HSE06-D3(BJ)//r²SCAN+rVV10 with a ωB97M-V cluster correction run on (100) silicon with a 2×1 dimer reconstruction and every dimer atom singly Cl-terminated, etch step (*Si)2(*SiCl)Si• + XeF2(g) → (*Si)2(*SiCl)SiF + XeF(g) (the dangling bond taking F from XeF2), supercell cross-section 1.18 nm² (remark: not checked against measurements) finished: E_rxn (non-interacting products minus non-interacting reactants) = -3.44 eV, energy of the adsorbed products relative to the separated reactants = -3.63 eV, desorption energy of the gas-phase product = 0.19 eV
optB88-vdW//r²SCAN+rVV10 run on clean Ru(0001), reaction RuO4 → RuO3* + O* at a full inhibitor layer of bis(dimethylamino)dimethylsilane (bound by SiMe2(NMe2)2 → SiC6H17N2* + ½ H2; 1.9 per nm²), less one molecule per cell,, simulation cell cross-section 1.57 nm² (remark: not checked against measurements; its electronic state is in doubt) finished: ΔE, separated reactants → adsorbed products = -5.16 eV